Calculated properties

r²SCAN+rVV10 gives one Cr atom on a free-standing 1H-MoS2 monolayer with a top-bottom S vacancy pair at the closest possible separation (at the relaxed adatom position) a Bader effective charge of Cr, positive for electron loss of 0.76 e, a Hirshfeld magnetic moment of Cr of 4.18 μ_B, a total magnetisation of 4 μ_B and a nearest-neighbor Cr–Mo distance of 2.73 Å.
r2SCAN gives Cr_Al at the (110) APB in AlRh [Pm-3m, #221] (displacement vector 1/2[1-11], after lateral displacement from the ideal structure) a Bader charge of Cr at the site nearest the fault plane of 0.88 e, a nearest-neighbor distance of Cr on the site nearest the fault plane of 2.53 Å, a chromium Bader net charge away from the fault (bulk-like site) of 0.90 e, a shortest interatomic distance to Cr at a site far from the fault of 2.613 Å and a V_rel (far from the fault) of 1.6 Å³.
r²SCAN+rVV10 predicts that one Cr atom on free-standing monolayer 1H-MoSe2 with a vacancy of one Mo and all its six Se neighbours (where it lands) has a Bader effective charge of Cr, positive for electron loss of 0.65 e, a Hirshfeld magnetic moment of Cr of 3.95 μ_B, a total magnetisation of 2 μ_B, a nearest-neighbor Cr–Se distance of 2.56 Å and a nearest-neighbor Cr–Mo distance of 2.83 Å.
r²SCAN+rVV10 gives an isolated Cr atom on unsupported graphene with a divacancy whose rim has 4 C sites occupied by N (at the relaxed adatom position) a Bader effective charge of Cr, positive for electron loss of 1.41 e and a nearest-neighbor Cr–N distance of 1.94 Å.
r2SCAN gives substitutional Cr on the Ti site at the maximum of the generalized stacking fault energy (GSFE) curve for 1/2[1-10] slip on the (110) plane in TiN [Fm-3m, #225] a Bader charge of Cr at the site nearest the fault plane of 1.32 e, a nearest-neighbor distance of Cr on the site nearest the fault plane of 1.988 Å, a chromium Bader net charge away from the fault (bulk-like site) of 1.56 e, a shortest interatomic distance to Cr at a site far from the fault of 2.088 Å and a V_rel (far from the fault) of -1.0 Å³.